ordered Ta3Al0.5Ga0.5 (space group #38) was studied in BEEF-vdW, where its mean density of states in a window of roughly ±0.2 eV centred on EF equals 0.486 states/eV per atom. UPb (space group I41/amd) was studied in PBEsol+SOC, where its mean density of states in a window of roughly ±0.2 eV centred on EF equals 2.029 states/eV per atom, its largest local spin magnetic moment μ_spin equals 2.268 μB and its magnitude of the largest atomic orbital magnetic moment equals 2.461 μB. Ba2CoZnSe6 (space group #225) was studied in r2SCAN (remark: doubtful), where its mean density of states in a window of roughly ±0.2 eV centred on EF equals 1.123 states/eV per atom. Ta5Rh4Co (space group P4/mmm) was studied in rMS-RPBEl, where its mean density of states in a window of roughly ±0.2 eV centred on EF equals 0.785 states/eV per atom. Within PBEsol+SOC, HfNbMnFe (space group #216) is found to have a mean density of states in a window of roughly ±0.2 eV centred on EF of 0.459 states/eV per atom. Within HISS, Hf2ZrCo (space group #36) (uniaxially strained by -2.4% along [100], zero transverse strain) is found to have a mean density of states in a window of roughly ±0.2 eV centred on EF of 0.709 states/eV per atom, a strain energy per atom of 9.372 meV/atom and a uniaxial stress (tension positive) of -6.507 GPa. BaSnBi2 (space group Cmcm) was studied in PBEsol (remark: doubtful), where its mean density of states in a window of roughly ±0.2 eV centred on EF equals 0.419 states/eV per atom. Within HSE06, Ta4Ge3P (space group #166) is found to have a mean density of states in a window of roughly ±0.2 eV centred on EF of 0.290 states/eV per atom. Within LAK, Co3BSn (space group #221) is found to have a mean density of states in a window of roughly ±0.2 eV centred on EF of 0.745 states/eV per atom. Sn6Si3C (space group I-4m2) was studied in SG4 (remark: doubtful), where its mean density of states in a window of roughly ±0.2 eV centred on EF equals 0.199 states/eV per atom. Within OFR2, HfSc2Pt2Ag3 (space group #38) (pressure: 5 GPa) is found to have a mean density of states in a window of roughly ±0.2 eV centred on EF of 0.549 states/eV per atom. Within LAK, MoTiSiC3 (space group #156) is found to have a mean density of states in a window of roughly ±0.2 eV centred on EF of 0.403 states/eV per atom.